Calculated properties

ScSb5Se3Te6 (Cm, no. 8), 2D sheet, 1L nanosheet by LDA (remark: doubtful) -> electron affinity (EA) 4.6 eV
Li2SiO3 (110) (Cmc2_1, no. 36), 14.0-Å-thick slab by WC -> electron affinity (EA) 1.3 eV
In3AlN2As2 (010) (Cm, no. 8), 9.1-Å-thick slab by PBEsol -> electron affinity (EA) 4.5 eV
TeS2 (C2), sheet, 2 layers by r²SCAN+D3(BJ) -> electron affinity (EA) 3.9 eV
PbS2 (100) (Pnnm, no. 58), 10.8-Å-thick slab by r2SCAN -> electron affinity (EA) 3.7 eV
NbOBr2, vanadium incorporated on the niobium sublattice in a sheet, 1 in every 8 substituted by HSE06 -> electron affinity (EA) 4.4 eV
ScCoH3 (100) (Cmcm, no. 63), 6.9-Å-thick slab by r2SCAN -> electron affinity (EA) 3.1 eV
Ga3NPSb (11-20) (P3m1, no. 156), 3.7-Å-thick slab by HSE06 -> electron affinity (EA) 3.3 eV